Calculated properties

elemental silicon (Si), interstitial Fe next to interstitial H, charge 0, spin 3/2, about Cs symmetry, nucleus: Si with 4 Si at 2.36 to 2.39 Å, 2.94 Å from the atom with the most spin by HSE06 => spin-up minus spin-down electron count in the atom's Voronoi cell -0.007 electrons, net s-electron spin within the atom's projector augmented-wave sphere 0.003 electrons, l = 1 component of the spin population in the atom's PAW sphere -0.005 electrons, N$_d$↑ − N$_d$↓ in the atom's PAW sphere 0.002 electrons
4H-carborundum, substitutional W on the Si site, 4H polytype, charge -1, spin 3/2, on the hexagonal site of Si, about C3v symmetry, nucleus: Si with 4 C at 1.85 to 1.90 Å, 3.13 Å from the atom with the most spin, mean of 3 alike by PBEsol on HSE06 geometries (remark: a mean over unlike nuclei or directions) => spin-up minus spin-down electron count in the atom's Voronoi cell 0.041 electrons
hafnium(IV) oxide (HfO$_2$) (space group Pca2$_1$, orthorhombic), oxygen divacancy, charge -1, spin 1/2, on the O site with 4 Hf at a mean 2.18 Å and the O site with 4 Hf at a mean 2.18 Å, about C1 symmetry, nucleus: Hf with 6 O at 2.04 to 2.23 Å, 3.84 Å from the atom with the most spin by DD-PBE0 on HSE06 geometries (remark: this charge is never the stable one; the electron may be partly the host's own) => spin-up minus spin-down electron count in the atom's Voronoi cell 0.118 electrons